crystal  symmetry  case  method  result
gallium monophosphide  F4̄3m, No. 216  hydrogen interstitial at the Ga-core 30-degree Shockley partial, Burgers vector 1/6⟨112⟩, line along ⟨110⟩, glide plane (111), core structure: glide set, with its core atoms paired along the line, one defect per 15.4 Å of line  DFT-r2SCAN  nearest-neighbor distance of H in bulk, q = +1 1.42 Å; Löwdin partial charge of H in the bulk for the +1 charge state -0.02 e
SiC  F-43m  interstitial H at the Si core of the 30° Shockley partial, Burgers vector 1/6⟨112⟩, line along ⟨110⟩, glide plane (111), core structure: glide set, with its core atoms paired along the line, one defect per 12.3 Å of line  DFT-r2SCAN  dNN(H) at the dislocation core, q = +1 1.50 Å; net atomic charge of H at the dislocation core from Löwdin population analysis, charge state +1 -0.18 e; distance of the lowest-energy site from the dislocation core centre, charge state +1 0.6 Å; excess Voronoi cell volume in the defect-free core at its preferred segregation site (charge state +1) 2.6 %